Simulation summary

formula & space group & system & theory & remark & result \\
\hline
bulk LaCl3 & P63/m & etch reaction LaCl3(s) + 2 PEt3(g) → LaCl3(PEt3)2(g) & rev-vdW-DF2//r2SCAN+rVV10 & only r2SCAN+rVV10 has a lab check's verdict & overall reaction energy per atom removed 0.98 eV \\
GaN & - & aluminum-beryllium pair (Al(Ga)–Be(i)), charge +2, Cs symmetry, local vibrational mode: the 10th highest of 10 found about its light atoms, in a phonon gap & r2SCAN & its lab check passed, but had no case like this; further local modes may be missing & ν_harm 351 cm^-1 \\
4H-SiC & - & titanium-nitrogen pair (Ti(Si)–N(i)), 4H polytype, charge 0, spin 1/2, on the quasi-cubic site of Si, about Cs symmetry, nucleus: N with 1 C at 1.34 Å, 1 Si at 1.67 Å and 1 Ti at 1.92 Å, part of the defect and with the most spin & r2SCAN on HSE06 geometries & in a test radical the isotropic part was over 25% off the all-electron value & ¹⁴N Fermi contact hyperfine constant 32.7 MHz; ¹⁴N dipolar HFCC A_dip (A∥ = A_iso + 2A_dip) 26.3 MHz \\
Ni & Fm-3m & free-standing 2.2 nm thick (111) film, 11 atomic layers & PBEsol & - & maximum magnetic moment per atomic site 0.66 Bohr magnetons; lowest site magnetic moment (largest moment taken as positive) 0.61 Bohr magnetons; signed sum of atomic magnetic moments in the 11-atom cell 6.96 Bohr magnetons \\
non-crystalline In-Ga oxide of metal composition In:Ga = 3:1 & - & In atom (bonded to 5 O; 2.69 Å from the defect) at interstitial H (charge +1; as a hydroxyl; nearest metals Ga at 2.4 Å, In at 2.6 Å, In at 2.7 Å, In at 3.4 Å and In at 3.6 Å) & r2SCAN & such values missed their lab check, which had only other elements; a learned potential made the glass; the sign means little, as η is near 1 & ¹¹⁵In quadrupolar coupling constant C_Q 169 MHz; quadrupolar asymmetry 1 \\
bulk AlP (F-43m) in which 1.56% of the phosphorus sites are occupied by tellurium (impurity density 3.8×10²⁰ cm⁻³) & - & neutral dopants in a periodic supercell, undoped r2SCAN lattice parameters, without SOC & TASK on r2SCAN geometries & not checked against measurements & doping-induced valence band edge shift (aligned at the host cores) -0.020 eV; unfolded weight at the valence band edge Ev 99 %; Te character of the VBM 1.3 %; CBM shift upon doping, with host-core alignment -0.055 eV; remaining spectral weight at the bottom of the conduction band 99 %; atom-projected weight of Te at the conduction band edge EC 1.4 % \\
ordered Ga0.75Al0.25P & P-43m & gold incorporated on the aluminum sublattice (AuAl), ordered alloy & r2SCAN with HSE06 band edges & such peaks were too low in GaN & Eem (radiative h⁺ capture, initial charge -2) 1.07 eV \\
breaking of the Si-N bond in a cluster model of SiCN, SiF3-NHCH3, on reaction with H3PO4 in the aqueous phase & - & 3 extra explicit H2O, [etchant] = 1 M, associative pathway & ωB97M-V/SMD//B3LYP-D4 & this method missed its lab check & Gibbs free energy of the fourth intermediate (adduct) relative to the separated reactants at 25 °C -62.1 kJ mol⁻¹; free-energy difference at 25 °C (fifth transition state, with Si–N cleavage, minus separated reactants) -0.9 kJ mol⁻¹; ΔG(separated reactants → product complex) at 25 °C -93.5 kJ mol⁻¹ \\
polar orthorhombic (Pca21) Hf0.5Zr0.5O2 & - & (011) film at -2% biaxial strain, one quasi-random Hf16Zr16O64 cell, uniform polarization reversal with the polar and spacer layers swapping roles & r2SCAN+rVV10 & not checked against measurements & ferroelectric switching energy barrier 52.8 meV per formula unit; Ps = ΔP/2 along the c axis 57.5 μC/cm2; spontaneous polarization in the film thickness direction 41.4 μC/cm2 \\
bare RuAl(110) & - & ordered monolayer of the amine C8H19N (R-NH2 → RNH2*, R = octyl) & r2SCAN+rVV10 on rev-vdW-DF2 geometries & not checked against measurements; r2SCAN+rVV10's magnetism here may be an artefact; a small difference, which magnifies errors & ΔE per added molecule (3.19 → 3.99 molecules/nm², ΔE < 0 favorable) -1.5 eV; ΔE per added molecule (3.99 → 5.32 molecules/nm², ΔE < 0 favorable) -1.1 eV \\
clean Ru(0001) & - & band of the rock of CH3 bonded to C (mixed with the twist of CH2 bonded to C and Zn; wag of CH2 bonded to C and Zn; the 4th highest in wavenumber of 4 such; 2 modes per cell) at the reacting site before the step ZnEt* → Zn* + Et* (earlier: ZnEt2 dissociates at its bond to Et), lateral cell size 1.0 nm² & r2SCAN+rVV10 & such values missed their lab check in r2SCAN+rVV10 & harmonic wave number of the lowest-energy mode in the band 904 cm^-1; harmonic wave number of the uppermost mode in the band 936 cm^-1 \\
clean (101) facet of anatase-phase TiO2 & - & ordered monolayer of the carboxylic acid C12H24O3 (R-COOH → RCOO* + H*, R = 11-hydroxyundecyl, H* on a surface anion) & r2SCAN+rVV10 on rev-vdW-DF2 geometries & not checked against measurements; a small difference, which magnifies errors & ΔE per added molecule (2.58 → 3.45 molecules/nm², ΔE < 0 favorable) -2.0 eV; ΔE per added molecule (3.45 → 5.17 molecules/nm², ΔE < 0 favorable) -2.5 eV \\
TS3 (aq.) of Si-O bond hydrolysis in cluster SiF3-OSiH3 modelling SiO2 by neutral water & - & 2 further explicit waters, in pure water, associative path; at this point: H transfer & B3LYP-D4/C-PCM & - & Si(central)–O(leaving) bond length 1.820 Å; imaginary-mode frequency νi (magnitude) 435 cm^-1 \\
Ti5Si3 & P6_3/mcm & interstitial chromium diffusion & optB86b-vdW on r2SCAN geometries & - & local magnetic moment on Cr in the transition state 0 Bohr magnetons \\
clean Cu(111) & - & surface Cu atom (bonded to 9 Cu, and to S of the adsorbate; 0.1 Å above the adsorbate-free surface's top heavy atom; one of 2 alike) beside intact adsorbed Et2S, 1.14 nm⁻² coverage & RPBE ΔSCF on r2SCAN+rVV10 geometries & its lab check passed, but had no case like this & Cu 2p3/2 core-level binding energy relative to EF (calibrated against one experimental peak) 932.82 eV; Cu 2p3/2 BE shift from the substrate signal 0.01 eV \\
beta-Ga2O3 & C2/m & Ti on Ga's site next to Zn on Ga's site, charge +1, spin 1/2, on the Ga site with 4 O at a mean 1.84 Å and the Ga site with 6 O at a mean 2.00 Å, about C1 symmetry, nucleus: Zn with 4 O at 1.90 to 1.99 Å, part of the defect, 1.99 Å from the atom with the most spin & HSE06 & the isotropic part lacks core polarization & ⁶⁷Zn principal hyperfine coupling constant (smallest in magnitude) -9.21 MHz; intermediate-magnitude principal value of the ⁶⁷Zn hyperfine tensor -9.49 MHz; principal component of A(⁶⁷Zn) with the largest absolute value -12.8 MHz \\